DFT results

HSE06 ΔSCF on r2SCAN geometries gives an In atom (neighbours O at 2.09, 2.12, 2.15, 2.21 and 2.28 Å; nearest metal Zn at 3.25 Å; 2.61 Å from the defect) at interstitial H (charge +1; as a hydroxyl; nearest metals In at 2.6 Å, In at 2.6 Å, In at 2.6 Å, In at 2.7 Å and Zn at 2.8 Å) in non-crystalline In-Zn oxide of metal composition In:Zn = 2:1 (remark: not checked against measurements; a learned potential made the glass; includes a lasting rearrangement of the glass; without the cell's charged background, about 0.2 eV higher per unit of positive charge) a core-level In 3d binding-energy shift (relative to its element's mean in the defect-free film) of 0.63 eV.
HSE06 ΔSCF on r2SCAN geometries gives an In atom (neighbours O at 2.08, 2.10, 2.12, 2.18 and 2.23 Å; nearest metal Ga at 2.98 Å; 2.53 Å from the defect) at an O vacancy (charge +2; the missing O was bonded to 1 In, 1 Ga and 2 Zn; nearest metals Zn at 1.9 Å, Ga at 2.0 Å, Zn at 2.4 Å, In at 2.5 Å and Ga at 3.2 Å) in InGaZnO$_4$ in the amorphous phase (remark: not checked against measurements; a learned potential made the glass; without the cell's charged background, about 0.2 eV higher per unit of positive charge) a core-level In 3d binding-energy shift (relative to its element's mean in the defect-free film) of 0.14 eV.